Within r2SCAN+rVV10, the 121Sb Mössbauer spectrum of Tb4Sb3 (I-43d) is found to have an isomer shift against InSb (Sb) of 1.67 mm/s, a quadrupole coupling (Sb) of -3.60 mm/s, a field gradient Vzz (Sb) of 8.21 ×10²¹ V/m² and a field gradient's asymmetry (Sb) of 0.00.